Compound  Symmetry  Case  expt.  Theory  Remark  Result
AgBSe2  -  neutral Ag-on-Se antisite (3-fold site) in a sheet, 32 atoms per supercell, pure elements as reference  -  PBEsol  -  formation energy 2.61 eV
tetragonal HfW3N2  P4mm, #99  -  -  HSE12  -  density of states within about 0.4 eV of the Fermi level 0.217 states/eV per atom; shear modulus (Hill average) 181.7 GPa; Young's modulus (Hill average) 461.2 GPa; elastic constant C11 585.2 GPa; elastic constant C12 239.9 GPa; elastic constant C13 197.3 GPa
Pt5NiGe3  Amm2  (010) surface, 11.5 Å film  -  HISS  doubtful: it includes the strain energy of another functional's geometry  surface energy 1.52 J/m²
V3Mo5  Im-3m  neutral V vacancy, 32-atom cell  -  PBEsol  -  density of states within about 0.4 eV of the Fermi level 0.762 states/eV per atom
monoclinic Cu2ZnSnO4  C2/m, #12  -  -  HSE06  -  calculated widest gap near the Fermi level 1.819 eV; calculated gap between filled and empty levels 1.819 eV
Ti2As  P31m  -  -  r2SCAN  -  density of states within about 0.4 eV of the Fermi level 0.943 states/eV per atom
hexagonal SiO2  P6_322, #182  -  SiO2 (alpha quartz, P3121): formation enthalpy = -910.94 kJ/mol, or -3.1471 eV/atom  WC  doubtful: it includes the strain energy of another functional's geometry  formation energy -2.86 eV per atom
Ru4Ni3  -  (100)-oriented film, t_film ≈ 8 Å, surface ∥ parent {221}_cubic  -  PBEsol  -  density of states within about 0.2 eV of the Fermi level 1.427 states/eV per atom